DFT-r2SCAN run on K2PbSe2O8 (space group R-3m, #166) finished: volume per atom = 15 A^3/atom
PET-OMat-S+D3(BJ) (machine-learned potential) run on chalcopyrite ZnSnAs2, -2.4% uniaxial strain along [001], other dimensions held finished: frequency of the lowest Γ-point optical mode (negative values denote imaginary frequencies) = 46.85 cm⁻¹
PBEsol+DMFT run on K2MnI5Br (space group I4mm), on the lattice of Rb2MnI5Br finished: largest long-lived d-shell local moment in the paramagnetic state = 3.742 Bohr magnetons, highest instantaneous on-site magnetic moment of the d electrons = 3.912 Bohr magnetons
DFT-r2SCAN run on Cd2Mg2SeTe3 (space group P3m1, #156), +4.5% shear strain between [1-100] and [11-20] finished: mean nearest-neighbour distance = 2.742 Å, smallest first-neighbour distance of selenium = 2.660 Å, maximum distance from Se to its first-shell neighbors = 2.705 Å
PBEsol+DMFT run on Ca2PdNiZn (space group Imm2, #44), at 20 GPa finished: calculated E_gap = 0.0 eV
DD-RSH-CAM run on InAsO4 (space group I41/amd, #141) finished: calculated direct band gap = 5.577 eV
DFT-PBEsol run on Mn4FeGa (space group C2/m, #12) (remark: doubtful) finished: volume per atom = 11 A^3/atom
BLYP run on Li2SrSnTe4 (space group I-42m, #121) (remark: doubtful: it relaxed to a cell whose proportions differ from the given one's by over 8%) finished: hole effective mass mh* harmonically averaged over directions = 0.692 mₑ